Simulation summary

Task: estimate the GGA-PBEsol result for Mn8FeCoPt6 (Fmmm) (remark: not the ground state).
Answer: mean separation ⟨d⟩ between cobalt and its 14 closest neighbors 2.757 Å